Calculations on Ru (space group R-3m) with GGA-PBEsol yield a mean density of states in a window of roughly ±0.2 eV centred on E_F of 0.852 states/eV per atom and a mean carrier speed at the Fermi energy of 5.475 10⁵ m/s.

Calculations on C10H6N4O4 (space group #69) (pressurized to 1.5 GPa) with HSE06+D3(BJ) (remark: without LO-TO splitting) yield a highest optical phonon frequency at Γ of 3249 cm⁻¹.

Calculations on indium oxide (space group #60) (+1.2% [001]/[010] shear strain) with HSE06@PBE yield a calculated direct band gap of 2.402 eV. In experiments on unstrained In2O3 (cubic, Ia-3), the band gap is 2.8 eV.

Calculations on Ca3La3As2PS3 (space group #8) with HSE yield a V/N of 26.5 Å^3/atom.

Calculations on In2Al2P3Sb (space group R3m) with HSE yield a calculated VBM–CBM gap of 0.33 eV.

With GGA-PBEsol, we obtain for Y2Pt4ZnIn3 (space group #115) a reflectivity R(λ = 589 nm) of 53.84 %, a refractive index at 589 nm of 2.108, a k (589 nm) of 2.933, a refractive index at 193 nm of 1.258 and a k (193 nm) of 1.629.

Calculations on ordered Zn0.75Hg0.25Se (space group #42) (Amm2-ordered) with Stillinger-Weber (force field) yield a V/N of 24.0 Å^3/atom.

Calculations on ordered In0.75Ga0.25As (space group #38) ((001) in-plane biaxial strain of +4.5%) with GGA-PBEsol yield an energy relative to the unstrained structure of 31.19 meV/atom and a direction-averaged in-plane stress σ_ip (positive for tension) of 3.793 GPa.

Calculations on HfZr3Sb2P2 (space group P3m1) with PET-OMAD-S (machine-learned potential) yield a bulk modulus of 118 GPa.

Calculations on Mn4Si7 (space group P-4c2) (+1.6% uniaxial strain along [001]) with GGA-PBEsol yield a hole eff. mass (directional harmonic avg.) of 1.987 mₑ, an energy relative to the unstrained structure of 3.203 meV/atom and a uniaxial stress (tension positive) of 5.466 GPa.

With DFT-LDA, we obtain for ordered NbMo0.5W0.5S4 (space group #25) a mean density of states in a window of roughly ±0.4 eV centred on E_F of 0.516 states/eV per atom.

Calculations on A15 V3Ge (uniaxial strain ∥ [110]: +1%) with vdW-DF3-opt1 yield a mean density of states in a window of roughly ±0.2 eV centred on E_F of 1.538 states/eV per atom, an energy relative to the unstrained structure of -0.075 meV/atom and a uniaxial stress (tension positive) of 0.950 GPa.